Simulation summary

| crystal | space group | case | theory | remark | result | experimental value |
|---|---|---|---|---|---|---|
| Ti4TaNb2Al9 | Pmmm | - | LDA | - | cell length a 5.549 Å; unit-cell edge length b 5.552 Å; cell length c 8.067 Å | - |
| trigonal ordered Sn0.25Si0.75C | P3m1, no. 156 | Ga replacing Sn (Ga_{Sn}), ε_biaxial = +1.5%, strain plane (0001) in the ordered-cell basis, doping level 1/4 | PBE | - | cell length a 3.265 Å; cell length c 10.56 Å; atomic volume change ΔΩ/Ω0 -0.282 % | - |
| monoclinic HfTaTe4 | P2/m, no. 10 | - | r2SCAN+D3(BJ) | - | cell length a 6.625 Å; unit-cell edge length b 3.815 Å; cell length c 6.798 Å | - |
| YScInN3 | P3m1 | Ca substituting for Y (site 1 of 2), 1 in 6 | PBEsol | - | cell length a 3.319 Å; cell length c 15.89 Å; average of the 6 shortest interatomic distances from the doping site 2.404 Å; atomic volume change ΔΩ/Ω0 -0.070 % | - |
| tetragonal CdIn2O4 | I41/amd, no. 141 | P replacing O (P_{O}), 1 in every 16 substituted | PBEsol | - | cell length a 6.566 Å; cell length c 9.380 Å; average of the 4 shortest interatomic distances from the doping site 2.506 Å; atomic volume change ΔΩ/Ω0 3.598 % | - |
| orthorhombic ordered Ga0.8Al0.2P0.6As0.4 | Imm2, no. 44 | Ge replacing Ga (Ge_{Ga}) (next to 1 As and 3 P), 25% Ge substitution | PBE | - | cell length a 3.987 Å; unit-cell edge length b 19.92 Å; cell length c 5.638 Å; average of the 4 shortest interatomic distances from the doping site 2.473 Å; atomic volume change ΔΩ/Ω0 1.913 % | - |
| vacancy-ordered double perovskite Cs2SnCl6 | - | - | r²SCAN | - | cell length a 10.48 Å | a = 10.37 Å (K2PtCl6 type (J1_1)) |
| CoCu | P63/mmc | - | PBEsol | - | cell length a 2.455 Å; cell length c 8.317 Å | - |
| GaAlP2 | Cm | - | PBE | - | cell length a 14.44 Å; unit-cell edge length b 3.885 Å; cell length c 6.724 Å | - |
| trigonal Se | P3221 | P substituting for Se, 3.7% P | r2SCAN+D3(BJ) | doubtful | cell length a 4.278 Å | - |
| SiGe2N4 | I-42d | Ga substituting for Ge, 1 in 8 | r²SCAN | - | cell length a 6.752 Å; cell length c 6.617 Å; average of the 4 shortest interatomic distances from the doping site 1.913 Å; atomic volume change ΔΩ/Ω0 0.842 % | - |
| ScAlIn2O6 | R3 | Y substituting for Al, 1 in 4 | PBEsol | - | cell length a 5.342 Å; cell length c 14.22 Å; average of the 6 shortest interatomic distances from the doping site 2.215 Å; atomic volume change ΔΩ/Ω0 3.647 % | - |
| InLiO | P4/mmm | - | PBEsol | - | cell length a 2.983 Å; cell length c 4.460 Å | - |
| tetragonal ordered Zr0.5Ti0.5N | P4/mmm, no. 123 | Hf replacing Ti (Hf_{Ti}), 1 in every 8 substituted | PBEsol | - | cell length a 3.130 Å; cell length c 4.420 Å; average of the 6 shortest interatomic distances from the doping site 2.226 Å; atomic volume change ΔΩ/Ω0 1.119 % | - |
| rhombohedral PbCdSeTe | R3m, no. 160 | Sb replacing Se (Sb_{Se}), 1 in every 7 substituted | PBEsol | - | cell length a 4.289 Å; cell length c 20.80 Å; average of the 6 shortest interatomic distances from the doping site 3.025 Å; atomic volume change ΔΩ/Ω0 0.745 % | - |
| orthorhombic NaY2CuS4 | Cmcm, no. 63 | As replacing S (As_{S}) (next to 2 Cu), 12.5% As substitution | PBEsol | - | cell length a 3.802 Å; unit-cell edge length b 13.15 Å; cell length c 13.60 Å; atomic volume change ΔΩ/Ω0 1.657 % | - |